Calculations on the reaction N2H4* → NH2NH* + H* on Rh(111) precovered with 4.0 Cl per nm² (1.01 nm² cell) with harmonic transition-state theory on RPBE//rev-vdW-DF2 (remark: any barrier to entering the layer is left out) yield a log10 of the reaction probability per collision from the gas (300 °C, if the layer doesn't block it) of -7.8.
With harmonic transition-state theory on rev-vdW-DF2, we obtain for the reaction Ru(C6H6)(chd)* → Ru(chd)* + C6H6* on Ru(0001) precovered with 3.8 NH per nm² (1.59 nm² cell, chd: 1,3-cyclohexadiene) (remark: this method missed its lab check on clean surfaces' barriers; the path may rise further; any barrier to entering the layer is left out; only an estimate, as no saddle converged; may be too fast, as any rise to the separated fragments isn't counted) a log10 of the reaction probability per collision from the gas (300 °C, if the layer doesn't block it) of -3.0.
With harmonic transition-state theory on optB88-vdW//rev-vdW-DF2, we obtain for the reaction MoH2Cp2* → MoHCp2* + H* on Mo(110) precovered with 11.4 NH per nm² (1.75 nm² cell) (remark: the same calculation in rev-vdW-DF2 missed its lab check on clean surfaces' barriers; may be too fast, as any rise to the separated fragments isn't counted) a log10 of the reaction probability per collision from the gas (300 °C, if the layer doesn't block it) of -11.9.